Calculated properties

Calculations on ZrBr3 (P63/mcm) with PBE+D3(BJ) (remark: doubtful) yield a DOS within ~0.4 eV of E_F of 0.330 states/eV per atom.
With PBE+D3(BJ), we obtain for a freestanding sheet of PtSnS2Se2 (C2/m) (number of layers: 1) a mean nearest-neighbour distance of 2.471 Å, a thickness between the outermost atoms of 2.903 Å, an a-axis length of 3.689 Å and a lattice parameter b of 6.375 Å.
With PBEsol, we obtain for the (10-10) surface of ScCuSi (P-62m) (16.4 Å film) a WF of 3.20 eV.
With MACE-MPA-0 (machine-learned potential), we obtain for a (001)-oriented surface of In2O3 (C2/m) (t_film = 13.2 Å) an E_surf of 0.77 J/m2.
Calculations on Al4InY3O12 (R3) with MACE-MPA-0 (machine-learned potential) yield an enthalpy of formation of -3.02 eV atom⁻¹.
With PBE, we obtain for a (100)-oriented surface of TaSiAs (P4/nmm) (t_film = 7.0 Å) a DOS within ~0.2 eV of E_F of 0.643 states/eV per atom.
Calculations on the (11-20) surface of Ga2PSb (R-3m) (3.7 Å film) with PBE yield a mean nearest-neighbour distance of 2.454 Å, a z_max − z_min of the slab's atomic positions of 2.717 Å and a minimum interatomic distance of 2.377 Å.
With WC, we obtain for a (100)-oriented surface of Al9NbTa2 (C2/m) (t_film = 8.5 Å) (remark: doubtful: it includes the strain energy of another functional's geometry) an E_surf of 2.51 J/m2.
With PBE+D3, we obtain for Cd4ZnMgO6 (Cm) (remark: doubtful: the cell isn't fully relaxed) an enthalpy of formation of -1.36 eV atom⁻¹.
With HSE06@PBE, we obtain for a (001)-oriented surface of NaKTe (Pnma) (t_film = 18.7 Å) a theoretical energy gap of 2.51 eV.
With PET-MAD-S 1.6 (machine-learned potential), we obtain for a (11-20)-oriented surface of Si2CGe (P3m1) (t_film = 3.5 Å) an E_surf of 0.44 J/m2.
With LDA, we obtain for Fe2KAs2 (I4/mmm) a magnetic moment per atom of 0.32 μB per atom.